Computed values

AlCuHfZn (space group F$\bar{4}$3m) | MACE-MPA-0 (machine-learned potential) | G$_{Hill}$: 33.82 GPa | Hill-averaged Young's modulus: 92.50 GPa | single-crystal elastic constant C11: 137.7 GPa | single-crystal elastic constant C12: 105.8 GPa | single-crystal elastic constant C44: 55.63 GPa | Hill-averaged Poisson ratio: 0.368